First-principles data

Compound  System  Theory  Remark  Shortest bond from adsorbate Cl to surface Hf [Å]  Shortest bond from adsorbate Al to surface O [Å]  Largest change in Al-Cl bond length on adsorption [Å]
clean monoclinic HfO₂(001) substrate after AlCl₃ adsorption  coverage 0.95 per nm², intact  r²SCAN+rVV10  the surface is metastable, as it has a lower form; at best metastable, as a reacted form is lower in r2SCAN+rVV10  2.54  1.83  0.326